First-principles data

orthoferrite YbFeO3 (Pnma)
functional: r2SCAN
maximal altermagnetic spin-splitting energy: 0.09 eV
avg. altermagnetic splitting ΔE_avg: 0.012 eV
altermagnetic (AM) stabilisation energy ΔE = min(E_non-AM) − min(E_AM): 0.1 meV per magnetic atom

Ni1 Ti1 W2 (Pmm2)
functional: r2SCAN
heat of formation: -0.1 eV/atom